Computed values

| crystal | space group | case | theory | work function Φ [eV] |
|---|---|---|---|---|
| cubic V6FeNi(110) surface | Pm-3 | - | r²SCAN | 3.63 |
| DyP | Fm-3m | (100) surface | r²SCAN | 4.11 |
| orthorhombic TiRhGe(100) surface | Pnma | - | r²SCAN | 3.33 |
| Ta11Pt4 | P42/mnm | (201) surface | r²SCAN | 4.06 |
| orthorhombic Tb2Ni2Zn(013) surface | Immm | NSP calculation | r²SCAN | 3.20 |
| Ir5ZnGa4 | P4/mmm | (105) surface | r²SCAN | 5.05 |
| orthorhombic Zr3BiN(150) surface | Cmcm | - | r²SCAN | 3.48 |
| ZrVW | Imma | (001) surface | r²SCAN | 3.63 |
| orthorhombic SrMg5Al2(130) surface | Immm | - | r²SCAN | 3.64 |
| orthorhombic Y6RhAg5(100) surface | Cmmm | - | r²SCAN | 3.26 |
| orthorhombic Sc3AlSi2(010) surface | Cmcm | - | r2SCAN+rVV10 | 3.03 |
| hexagonal CaYIn(10-13) surface | P6_3/mmc | - | r²SCAN | 3.16 |
| tetragonal Cu5Au6(001) surface | I4/mmm | - | r²SCAN | 4.94 |
| orthorhombic SrCaCu(010) surface | Cmcm | - | r2SCAN+rVV10 | 2.55 |
| orthorhombic Y2AlH2(010) surface | Cmcm | - | r²SCAN | 3.68 |
| Ni2GaO4 | Fd-3m | (310) surface | r²SCAN | 5.61 |